| compound | symmetry | system | functional | remark | log10 of the equilibrium association constant K = [XY]/([X][Y]) in dilute solution at 100 °C (pair and free-solute concentrations per host atom) | log10 of the equilibrium association constant K = [XY]/([X][Y]) in dilute solution at 400 °C (pair and free-solute concentrations per host atom) |
|---|---|---|---|---|---|---|
| Ir (iridium) | Fm3̄m | defect pair of copper and off-center oxygen, each replacing one iridium atom,, 108-site supercell | RPBE on rescaled r2SCAN geometries | not checked against measurements; may include binding to the vacancy beside O; only an order of magnitude, with no vibrational entropy | 3.3 | 2.2 |
| Cu (copper) | Fm3̄m | Mn-F complex formed by replacing two Cu atoms with one Mn and one F, 108-site supercell | r2SCAN | not checked against measurements; only an order of magnitude, with no vibrational entropy | 4.0 | 2.1 |
| Mo (molybdenum) | Im3̄m | defect pair of ruthenium and off-center fluorine, each replacing one molybdenum atom,, 108-site supercell | RPBE on rescaled r2SCAN geometries | not checked against measurements; may include binding to the vacancy beside F; only an order of magnitude, with no vibrational entropy | 5.8 | 3.6 |